DFT results

formula & symmetry & theory & bulk modulus [GPa] \\
\hline
NiAs-type CrSe & P6$_{3}$/mmc & r2SCAN meta-GGA & 85 \\